{"formula": "NbPd6Ta", "sg": "P21/m", "xc": "r²SCAN", "smallest first-neighbour distance of tantalum [Å]": 2.743, "maximum first-shell Ta–neighbour separation r_max [Å]": 2.830}
{"formula": "O5Ta2", "sg": "C2/m", "xc": "HSE", "smallest first-neighbour distance of tantalum [Å]": 1.847, "maximum first-shell Ta–neighbour separation r_max [Å]": 2.071}
{"formula": "C8Cr3Hf2Ta3", "sg": "P2/m", "xc": "GGA-PBEsol", "smallest first-neighbour distance of tantalum [Å]": 2.195, "maximum first-shell Ta–neighbour separation r_max [Å]": 2.205}
{"formula": "Sn2Ta2O7", "sg": "C2/m", "xc": "r²SCAN", "smallest first-neighbour distance of tantalum [Å]": 1.887, "maximum first-shell Ta–neighbour separation r_max [Å]": 1.944}